Cd4SnS4Se in R3m | PBEsol | lowest zone-center optical phonon frequency (negative if imaginary) 46.23 1/cm
Ir2Pd3 in R-3m | SevenNet-l3i5 (machine-learned potential) | lowest zone-center optical phonon frequency (negative if imaginary) 49.01 1/cm
TaNb2 in #65 | PET-MAD-S 1.6 (machine-learned potential) | lowest zone-center optical phonon frequency (negative if imaginary) 71.50 1/cm
Ag3Cu4 in #166 | MACE-MPA-0 (machine-learned potential) | lowest zone-center optical phonon frequency (negative if imaginary) 35.98 1/cm
ZrMoN in P4/nmm | PET-OMAD-S (machine-learned potential) | lowest zone-center optical phonon frequency (negative if imaginary) 142.5 1/cm
Co2AgAl in #187 | PET-OMat-S (machine-learned potential) | lowest zone-center optical phonon frequency (negative if imaginary) 71.14 1/cm
NiCu3Al6 in #156 | PET-OMat-S (machine-learned potential) | lowest zone-center optical phonon frequency (negative if imaginary) 82.85 1/cm
Zr2Ni4ZnAl in P-3m1 | SevenNet-0 (machine-learned potential) | lowest zone-center optical phonon frequency (negative if imaginary) 83.77 1/cm
Ti5Ru6As in #71 | PBEsol | lowest zone-center optical phonon frequency (negative if imaginary) 135.9 1/cm
BaScTe3 in C2/m | PET-OMAD-S+D3(BJ) (machine-learned potential) | lowest zone-center optical phonon frequency (negative if imaginary) 28.81 1/cm
Cu7GaAl4 in #2 | PBEsol | lowest zone-center optical phonon frequency (negative if imaginary) 100.6 1/cm
Pd8AuIn2 in Immm | PBEsol | lowest zone-center optical phonon frequency (negative if imaginary) 51.92 1/cm